Computed values

* calcium magnesium nitride (CaMg2N2) (#164), (10-12) facet, top layer a half-occupied layer of Ca, then Mg, from the bulk band edges: r²SCAN VBM depth below vacuum 2.71 eV
* calciotantite (Ta4CaO11), (11-20) facet, top layer 2 O, then a half-occupied layer of O, 2 Ta, 2 O, Ta and 2 O, from the bulk band edges: r²SCAN VBM depth below vacuum 8.14 eV
* thorium rhodium antimonide (ThRhSb) (#216), (111) facet, top layer Sb, then Rh, from the bulk band edges: HSE VBM depth below vacuum 5.39 eV
* barium hafnium titanium oxide (Ba8HfTi7O24) (#107), (100) facet, top layer HfTi7O16, then Ba8O8, from the bulk band edges: HSE VBM depth below vacuum 7.29 eV
* BaCuO2(O2) (P-1), (001) surface, ending in O over BaO, from the bulk band edges: r²SCAN VBM depth below vacuum 4.67 eV
* rock-salt CaS (#225), (100) facet, top layer CaS, then CaS, from the bulk band edges: r²SCAN VBM depth below vacuum 5.05 eV
* 6H-perovskite Ru2CaBa3O9, (10-10) facet, top layer 2 Ba (out of Ba2Ru2), then 2 O, 2 O, 2 Ru (out of Ba2Ru2) and 4 O, from the bulk band edges: r²SCAN VBM depth below vacuum 3.54 eV
* HgZnS2 (Cm), (30-1) surface, ending in Hg2Zn2S3 over S, from the bulk band edges: HSE VBM depth below vacuum 6.41 eV
* YGaF6 (Fm-3m), (110) surface, ending in 2 F over YGaF2, from the bulk band edges: r²SCAN VBM depth below vacuum 11.93 eV
* Sr3GaN3 (P63/m), (0001) surface, ending in Sr3GaN3 over Sr3GaN3, from the bulk band edges: r²SCAN VBM depth below vacuum 3.63 eV
* α-BaHfP2O8, (001) facet, top layer a half-occupied layer of Ba, then O, from the bulk band edges: HSE VBM depth below vacuum 5.47 eV
* sodium cadmium chloride (Na2CdCl4) (#55), (010) facet, top layer Cl, then Cd, from the bulk band edges: HSE VBM depth below vacuum 8.31 eV
* barium copper cadmium sulfide (Ba2Cu2Cd2S5) (#12), (001) facet, top layer a half-occupied layer of S, then S and Ba, from the bulk band edges: r²SCAN VBM depth below vacuum 5.48 eV
* Sr3Te2Se (P-3m1), (10-10) surface, ending in half a plane of SrSe over SrTe, from the bulk band edges: HSE VBM depth below vacuum 4.76 eV
* BaSm2S4 (Pnma), (100) surface, ending in Ba over S, from the bulk band edges: r²SCAN+rVV10 (remark: 4f levels left out) VBM depth below vacuum 4.55 eV
* lithium calcium gallium nitride (LiCaGaN2) (#14), (102) facet, top layer LiGa, then N, from the bulk band edges: HSE VBM depth below vacuum 3.77 eV